Crystal  Symmetry  Theory  Remark  Energy of mixing from MgMoSe4 and MgWSe4 in the P2/c structure [meV/atom]
Mg2MoWSe8  P2  DFT-HSE06  doubtful: it includes the strain energy of another functional's geometry  -0.039